Calculated properties

Crystal & System & Method & Result \\
\hline
gaseous CH2I2 & name: diiodomethane & B2GP-PLYP-D3(BJ)//ωB97X-D3(BJ) & IP_vert 9.12 eV \\
hydroxylated β-Ga$_{2}$O$_{3}$(010) (5.8 terminal + 5.8 bridging OH per nm²) with adsorbed TiCl$_{4}$ & coverage 0.73 × 10¹⁴ cm⁻², molecular state & r2SCAN+rVV10 & surface deformation energy 1.06 eV; adsorbate contribution to the deformation energy 1.66 eV; interaction energy of the deformed adsorbate and surface -4.57 eV; nonlocal dispersion component of E$_{ads}$ -0.46 eV; adsorption ΔZPE 0.02 eV; maximum adsorbate vibrational wavenumber (harmonic approximation) 429 cm-1 \\